1. LaTiNbO₆ in P3̄1c, #163: r2SCAN magnitude of the Ti quadrupole coupling constant 0.992 MHz, highest Ti NQR frequency 0.213 MHz, niobium electric field gradient (Vzz) 1.88 ×10²¹ V/m², Nb quadrupolar asymmetry parameter ηQ 0.00, magnitude of the Nb quadrupole coupling constant 14.6 MHz, highest Nb NQR frequency 2.43 MHz